Computed values

hydrogen loss from adsorbed Mo(OH) (Mo(OH)* → MoO* + H*) on the Mo/Si-terminated (110) slab of tetragonal MoSi<sub>2</sub> was studied in rev-vdW-DF2 (remark: this method missed its lab check), where its activation barrier from the adsorbed reactant equals 1.17 eV.
the reaction CHCCH* → CHC* + CH* on Si-terminated IrSi(011) (axes b < a < c) was studied in RPBE//rev-vdW-DF2, where its activation barrier from the adsorbed reactant equals 1.92 eV.
Within RPBE//rev-vdW-DF2, CF<sub>3</sub>C(O)CC(CF<sub>3</sub>)O* dissociation into CC(CF<sub>3</sub>)O* and CF<sub>3</sub>CO* on Rh(111) is found to have an activation barrier from the adsorbed reactant of 0.85 eV.
Within optB88-vdW//rev-vdW-DF2, the reaction CH3O* → HCHO* + H* on Mo(321) (remark: the same calculation in rev-vdW-DF2 missed its lab check) is found to have an activation barrier from the adsorbed reactant of 0.80 eV.
CHCCHO* dissociation into HCO* and CHC* on Co(0001) was studied in r2SCAN+rVV10//rev-vdW-DF2 (remark: the same calculation in rev-vdW-DF2 missed its lab check), where its activation barrier from the adsorbed reactant equals 1.07 eV and its energy of the transition state relative to the gas-phase reactant equals -2.67 eV.
Within optB88-vdW//rev-vdW-DF2, the elementary step PF<sub>2</sub>* → PF* + F* at the Ni/Si-terminated (111) surface of NiSi (remark: the same calculation in rev-vdW-DF2 missed its lab check; the surface itself rearranges) is found to have an activation barrier from the adsorbed reactant of 0.47 eV.
the surface reaction SiF<sub>3</sub>CH<sub>3</sub>_ads → SiF<sub>2</sub>CH<sub>3</sub>_ads + F_ads on single-crystal Ru(0001) was studied in r2SCAN+rVV10//rev-vdW-DF2 (remark: the same calculation in rev-vdW-DF2 missed its lab check; DFT didn't follow the whole path), where its activation barrier from the adsorbed reactant equals 0.30 eV and its energy of the transition state relative to the gas-phase reactant equals -0.13 eV.
the Rh(CH<sub>2</sub>CHCH<sub>2</sub>)(CO)<sub>2</sub>* → Rh(CH<sub>2</sub>CHCH)(CO)<sub>2</sub>* + H* step on the Si-terminated RhSi(011) slab (MnP prototype, axes b < a < c) was studied in r2SCAN+rVV10//rev-vdW-DF2 (remark: the same calculation in rev-vdW-DF2 missed its lab check; a lower path, on which other bonds change too, may exist), where its activation barrier from the adsorbed reactant equals 1.46 eV and its energy of the transition state relative to the gas-phase reactant equals -1.69 eV.
the elementary step CH<sub>3</sub>F* → CH<sub>3</sub>* + F* at the Al/Rh-terminated (110) surface of RhAl was studied in optB88-vdW//rev-vdW-DF2 (remark: the same calculation in rev-vdW-DF2 missed its lab check), where its activation barrier from the adsorbed reactant equals 0.72 eV and its energy of the transition state relative to the gas-phase reactant equals 0.41 eV.
W–Cl bond scission of WCl* to W* + Cl* over the Si termination of tetragonal WSi<sub>2</sub>(112) was studied in rev-vdW-DF2 (remark: this method missed its lab check), where its activation barrier from the adsorbed reactant equals 1.38 eV.
Within r2SCAN+rVV10//rev-vdW-DF2, *CH<sub>3</sub>N(CH<sub>2</sub>)CH<sub>2</sub>CH<sub>2</sub>N(CH<sub>3</sub>)CH<sub>3</sub> → *CH<sub>3</sub>N(CH<sub>3</sub>)CH<sub>2</sub>CH<sub>2</sub>NCH<sub>3</sub> + *CH<sub>2</sub> on the Si-terminated (111) facet of CoSi<sub>2</sub> (remark: the same calculation in rev-vdW-DF2 missed its lab check) is found to have an activation barrier from the adsorbed reactant of 0.55 eV.
Within optB88-vdW//rev-vdW-DF2, the reaction CH3C(C)O* → CH3CO* + C* on Ir(111) (remark: the same calculation in rev-vdW-DF2 missed its lab check) is found to have an activation barrier from the adsorbed reactant of 0.71 eV.
the reaction SiC* → C* + Si* on Ru/Si-terminated CsCl-type RuSi(110) was studied in rev-vdW-DF2 (remark: this method missed its lab check), where its activation barrier from the adsorbed reactant equals 0.61 eV.
Within RPBE//rev-vdW-DF2, dissociation of adsorbed CH<sub>2</sub>CC into CHCC* and H* on Si-terminated Mo<sub>5</sub>Si<sub>3</sub>(110) is found to have an activation barrier from the adsorbed reactant of 0.98 eV.
the reaction Cu(P(CH3)3)(acac)* → Cu(acac)* + P(CH3)3* on Al-terminated θ-CuAl2(001) (acac: acetylacetonate) was studied in r2SCAN+rVV10//rev-vdW-DF2 (remark: the same calculation in rev-vdW-DF2 missed its lab check; a bond is so stretched that an adsorbate may be little more than its pieces; the barrier may be far too high, as the path may not begin at the reactant's lowest pose), where its activation barrier from the adsorbed reactant equals 0.85 eV.
Within optB88-vdW//rev-vdW-DF2, the reaction SiI3CH3* → SiI2CH3* + I* on Si-terminated C54-TiSi2(111) (remark: the same calculation in rev-vdW-DF2 missed its lab check) is found to have an activation barrier from the adsorbed reactant of 0.31 eV and an energy of the transition state relative to the gas-phase reactant of -0.46 eV.
the reaction SiCH3* → CH3* + Si* on Co/Si-terminated CoSi(100) precovered with 7.7 O per nm² (1.17 nm² cell) was studied in optB88-vdW//rev-vdW-DF2 (remark: the same calculation in rev-vdW-DF2 missed its lab check on clean surfaces' barriers; the surface itself rearranges; the layer rearranges into a lower form than its reference; the layer has a lower arrangement that the search missed; counts from the reactant's rearranged layer), where its activation barrier from the adsorbed reactant equals 1.46 eV and its reverse activation barrier from the separately adsorbed products equals 1.17 eV.
Within optB88-vdW//rev-vdW-DF2, adsorbed acetylacetonate decomposing to CH<sub>3</sub>C(O)CC(CH<sub>3</sub>)O* + H* on an Al/Ni-terminated NiAl(110) slab (acac: acetylacetonate) (remark: the same calculation in rev-vdW-DF2 missed its lab check) is found to have an activation barrier from the adsorbed reactant of 0.75 eV.
Within rev-vdW-DF2, the reaction cyclo[C(CH3)CH2CH2CH2CH2]* → cyclo[C(CH3)CH2CH2CH2CH]* + H* on Si-terminated ZrSi2(021) (axes c < a < b) (remark: this method missed its lab check) is found to have an activation barrier from the adsorbed reactant of 1.29 eV.
Within rev-vdW-DF2, the reaction CH3CH(CH3)CH3* → CH3C(CH3)CH3* + H* on Hf/N-terminated HfN(100) (remark: this method missed its lab check; the program warned about an electronic state) is found to have an activation barrier from the adsorbed reactant of 1.47 eV and an energy of the transition state relative to the gas-phase reactant of 1.04 eV.
Within rev-vdW-DF2, the elementary step CH<sub>3</sub>CHCHC* → CH<sub>3</sub>CCHC* + H* at the Al/Ir-terminated (110) surface of IrAl (remark: this method missed its lab check) is found to have an activation barrier from the adsorbed reactant of 0.98 eV.
Within RPBE//rev-vdW-DF2, the reaction SiHOCH(CH2N(CH3)2)(CH3)* → SiOCH(CH2N(CH3)2)(CH3)* + H* on Ni(111) is found to have an activation barrier from the adsorbed reactant of 0.05 eV.
the reaction CHOH* → HCO* + H* on Al-terminated γ-TiAl(110) was studied in optB88-vdW//rev-vdW-DF2 (remark: the same calculation in rev-vdW-DF2 missed its lab check), where its activation barrier from the adsorbed reactant equals 0.34 eV.
Within rev-vdW-DF2, the reaction CH3Cl* → CH3* + Cl* on Si-terminated TaSi2(10-12) (remark: this method missed its lab check; a structure isn't fully relaxed) is found to have an activation barrier from the adsorbed reactant of 0.72 eV and an energy of the transition state relative to the gas-phase reactant of 0.36 eV.
Within r2SCAN+rVV10//rev-vdW-DF2, H loss from SiHN(CH<sub>3</sub>)<sub>2</sub>* to give SiN(CH<sub>3</sub>)<sub>2</sub>* and H* on the Si-terminated (210) facet of HfSi (axis convention b < c < a) (remark: the same calculation in rev-vdW-DF2 missed its lab check) is found to have an activation barrier from the adsorbed reactant of 0.68 eV.
the elementary step MoO(NH<sub>3</sub>)Cl<sub>3</sub>* → MoO(NH<sub>3</sub>)Cl<sub>2</sub>* + Cl* on β-Mo<sub>2</sub>N(001) (Mo/N termination) was studied in r2SCAN+rVV10//rev-vdW-DF2 (remark: the same calculation in rev-vdW-DF2 missed its lab check), where its activation barrier from the adsorbed reactant equals 0.55 eV.
the surface reaction CH<sub>2</sub>CC_ads → CHCC_ads + H_ads on single-crystal Cu(111) was studied in optB88-vdW//rev-vdW-DF2 (remark: the same calculation in rev-vdW-DF2 missed its lab check), where its activation barrier from the adsorbed reactant equals 1.50 eV.
CH<sub>3</sub>CHCH* -> CH<sub>2</sub>CHCH* + H* on δ-Ni<sub>2</sub>Si(100) with Ni termination, in the b < a < c setting was studied in rev-vdW-DF2 (remark: this method missed its lab check), where its activation barrier from the adsorbed reactant equals 0.81 eV.
Within RPBE//rev-vdW-DF2, the reaction Ta(N(CH3)2)5(NH)* → Ta(N(CH3)2)4(NH)* + N(CH3)2* on N-terminated ε-TaN(10-11) is found to have an activation barrier from the adsorbed reactant of 0.67 eV.
Within r2SCAN+rVV10//rev-vdW-DF2, the reaction CH3CC* → CH2CC* + H* on Sc/Si-terminated ScSi(010) (axes c < a < b) (remark: the same calculation in rev-vdW-DF2 missed its lab check) is found to have an activation barrier from the adsorbed reactant of 0.86 eV.
the dissociation of adsorbed Al(CH<sub>3</sub>CH(CH<sub>3</sub>)O)Cl into adsorbed AlCl and CH<sub>3</sub>CH(CH<sub>3</sub>)O on Al-terminated Al<sub>3</sub>Ti(110) was studied in optB88-vdW//rev-vdW-DF2 (remark: the same calculation in rev-vdW-DF2 missed its lab check; the saddle has no imaginary mode on a rigid slab), where its activation barrier from the adsorbed reactant equals 0.73 eV.